{"formula": "Zr3SnC4", "sg": "P-43m", "xc": "PET-OMAD-S (machine-learned potential)", "formation energy per atom [eV/atom]": 0.10}
{"formula": "Na4Pd3AuPb4", "sg": "C222", "xc": "PET-OMat-S (machine-learned potential)", "formation energy per atom [eV/atom]": -0.28}